DFT results

formula	space group	functional	remark	oxidation potential vs. Li metal [V]
Cl$_3$CsLi$_2$	#71	r²SCAN	the crystal is unstable	3.90
LiF	P63/mmc	r²SCAN	the crystal is unstable	6.25